Computed values

ordered Mg0.125Zn0.875Se (F-43m, cubic), antimony at the selenium position (SbSe), site 16e of an ordered alloy, 4 Zn neighbours, ⟨d⟩ = 2.47 Å
functional: DD-RSH-CAM
remark: this method missed its lab check on levels
FWHM at 300 K of the luminescence from electron capture by a centre of charge 0: 0.37 eV

ordered ZnSe0.25S0.75 (P-43m, cubic), tantalum interstitial (Ta_i), alloy with ordered site occupancies
functional: DD-RSH-CAM
remark: a lower state may be missing; this method missed its lab check on levels
FWHM at 300 K of the luminescence from electron capture by a centre of charge +3: 0.29 eV

wurtzite beryllium monoxide, gold at the beryllium position (AuBe)
functional: HSE06 hybrid DFT
FWHM at 300 K of the luminescence from electron capture by a centre of charge 0: 0.83 eV

ordered Mg0.5Zn0.5Se (P-4m2, tetragonal), tantalum at the zinc position (TaZn), alloy with ordered site occupancies
functional: DD-RSH-CAM
FWHM at 300 K of the luminescence from electron capture by a centre of charge +2: 0.37 eV

ordered In0.25Al0.75As (P-43m, cubic), sodium at the aluminum position (NaAl), alloy with ordered site occupancies
functional: HSE06 hybrid DFT
remark: not converged with the cell's size
FWHM at 300 K of the luminescence from electron capture by a centre of charge -1: 0.31 eV